Computed values

| crystal | symmetry | theory | calculated E_onset − Eg [eV] | direct optical absorption onset E_onset at 10 μm⁻¹ [eV] | direct-transition absorption coefficient α(589 nm) [per μm] | theoretical maximum power conversion efficiency of a 0.5 μm thick solar cell from direct absorption [%] |
|---|---|---|---|---|---|---|
| RhAsP | P21 | r2SCAN shifted to the HSE06 gap | 0.23 | 1.38 | 32 | 23.2 |